formula  symmetry  case  functional  remark  ⟨d_NN⟩ [Å]  minimum interatomic distance [Å]
(10-10) AlCr2 surface  P-3m1, #164  7.0 Å film  r²SCAN  doubtful  2.243  2.118